First-principles data

compound; case; theory; remark; eigenvalue of A(²⁹Si) closest to zero [MHz]; middle principal silicon-29 HFC value by magnitude [MHz]; largest-magnitude principal value of the ²⁹Si hyperfine tensor [MHz]
silicon (Si); Pt_Si-Al_Si, charge 0, spin 1/2, about C1 symmetry, nucleus: Si with 3 Si at 2.34 to 2.36 Å and 1 Al at 2.43 Å, 6.07 Å from the atom with the most spin; DFT-HSE06; the isotropic part lacks core polarization; -22.2; -22.5; -40.6